Simulation summary

r2SCAN run on Cu₂DyGe₂ (space group I4/mmm, tetragonal) finished: bulk modulus = 113 GPa
r2SCAN+rVV10 run on InCuNaCl₆ (space group C2, monoclinic) finished: E_form = -1.38 eV/atom
r2SCAN+rVV10 shifted to the HSE06 gap run on Na2CdSnS4 (space group I-4) finished: index of refraction at 589 nm for light polarized perpendicular to the c-axis = 2.23, c-axis refractive index at 589 nm = 2.17
r2SCAN run on Ti₄Lu₂O₁₁ (space group C2/c, monoclinic) finished: electron DOS effective mass = 6.7 m₀, effective conduction band density of states (300 K) = 4.3e+20 cm^-3, energy of the next conduction band above the lowest one = 0.01 eV, hole effective mass m_p* = 6.5 m₀, m_dh* = 14 m₀, effective density of states in the valence band at 300 K = 1.3e+21 cm^-3
r2SCAN run on RhCaSi₃ (space group I4mm, tetragonal) finished: Bader partial charge averaged over Ca sites = 1.39 e, Bader partial charge averaged over Rh sites = -1.59 e, Bader partial charge averaged over Si sites = 0.07 e
r2SCAN run on Nb₂TaTi₄Hf₂ (space group P-1, triclinic) finished: optical dielectric constant (real part, 633 nm) = 1.6, imaginary dielectric function ε_2(633 nm) = 31
r2SCAN run on GaRh₂La₂ (space group Immm, orthorhombic) finished: calculated electronic band gap = 0.00 eV
r2SCAN run on SnNiLu (space group Pnma, orthorhombic) finished: perceptual lightness L* = 73, a* (CIELAB colour) = 4, b* coordinate in CIELAB colour space = 4, CIELAB chroma C* = 6
r2SCAN run on Al₃InAg₄Sr₂ (space group P-4m2, tetragonal) finished: average volume of strontium atoms by Bader partitioning = 19.9 Å3, average volume of silver atoms by Bader partitioning = 28.6 Å3, average volume of indium atoms by Bader partitioning = 25.0 Å3, average volume of aluminum atoms by Bader partitioning = 16.3 Å3
r2SCAN shifted to the HSE06 gap + SOC run on BaAc2PtO5 (space group P4/mbm) finished: long-wavelength limit of the optical refractive index n_∞ = 2.18, optical dielectric constant = 4.75, real refractive index (589 nm) = 2.25, double refraction at long wavelengths = 0.014, Δn at 589 nm = 0.012, ν_d = 24
r2SCAN run on La6PdIn2 (space group P-62m) finished: slope of ln(magnetic moment) vs. ln(volume) = 6.98, bulk modulus = 32.9 GPa
r2SCAN run on Ga₂AuPtSr (space group P4/nmm, tetragonal) finished: principal EFG component V_zz at the Sr site = 1.90 ×10²¹ V/m², EFG asymmetry parameter η at the Sr site = 0.00, absolute value of the nuclear quadrupole coupling constant of strontium = 14.0 MHz, highest zero-field quadrupole resonance frequency of the Sr nuclei = 2.34 MHz